Simulation summary

Task: estimate the LAK with a full core hole on r2SCAN geometries result for an O atom (neighbours Zn at 1.92 Å (which has 4 O), Zn at 1.98 Å (4 O), In at 2.05 Å (6 O), In at 2.10 Å (5 O)) in In-Zn-O in the amorphous phase (In:Zn at. ratio 1:3) (pristine structure from quench run 5, 1 eV line broadening, absolute energy scale set by the measured peak of ZnO) (remark: not checked against measurements; a learned potential made the glass).
Answer: peak cross-section of the O K-edge absorption (1st of 3 peaks) 0.89 Mb, peak cross-section of the O K-edge absorption (2nd of 3 peaks) 0.77 Mb and peak cross-section of the O K-edge absorption (3rd of 3 peaks) 0.39 Mb

Task: estimate the r2SCAN+rVV10//rev-vdW-DF2 result for atomic iodine adlayer on the θ-CuAl2(101) surface with Al/Cu termination (1.41 nm² surface supercell) (remark: not checked against measurements).
Answer: mean formation energy per adsorbate (0.7 per nm², against I2(g)) -1.97 eV, mean formation energy per adsorbate (2.1 per nm², against I2(g)) -2.02 eV, mean formation energy per adsorbate (3.6 per nm², against I2(g)) -2.01 eV, mean formation energy per adsorbate (4.3 per nm², against I2(g)) -2.01 eV, mean formation energy per adsorbate (5.0 per nm², against I2(g)) -1.88 eV and mean formation energy per adsorbate (6.4 per nm², against I2(g)) -1.76 eV

Q: What does DFT-r2SCAN give for AlN:Be,Sn (16.7 and 16.7 cat%, respectively), layered hexagonal structure with the layers fixed flat (cell and ions relaxed to zero stress, single Al32Be8Sn8N48 SQS cell) (remark: not checked against measurements)?
A: The lattice constant a is 3.274 Å and the lattice constant c is 4.451 Å.

Q: What does r2SCAN ΔSCF on r2SCAN+rVV10 geometries give for a C atom (in C4H10GaO3; bonded to 2 H, O and C) of the adsorbed product of the step O-GaEt2* + O3 → O-GaEt(CH2CH2-OOOH)* (earlier: GaEt3 binds at O-H and loses Et as C2H6) on (010) β-Ga2O3 hydroxylated to 5.8 bridging and 5.8 terminal OH/nm² (surface coverage 0.73 nm⁻²) (remark: its lab check passed, but had no case like this; the product may have lower forms)?
A: The core-level C 1s binding energy (from the vacuum level of the adsorbate-free surface, calibrated to one measured line) is 291.46 eV.